Simulation summary

compound; symmetry; theory; net spin moment [μB/atom]
Be3SiB2; I-42d, no. 122; PBE; 0.00